With r2SCAN+D3(BJ), we obtain for the Cr_Si defect in SiS₂ (No. 14) (1 in 12) a total magnetic moment per cell of 2 μB and a max. atomic spin moment ms of 1.962 μB.
With rev-vdW-DF2, we obtain for the Pb_Y defect in 2H-YCuO₂ (1 in 8) (remark: doubtful) a total magnetic moment per cell of 0.096 μB and a max. atomic spin moment ms of 0.014 μB.